Simulation summary

At the mBJ level, CdMnTe2 (space group Cm, no. 8) (+1.5% (001) biaxial strain, out-of-plane dimension fixed) shows a largest local spin magnetic moment μ_spin of 4.350 μB.